rhombohedral Zn2CdMg2O5 (R3m), ordered, space group R3m, 20% unlike pairs
functional: SevenNet-l3i5 (machine-learned potential)
total energy with respect to the R3m configuration with 40% unlike-atom pairs: -1.580 meV/atom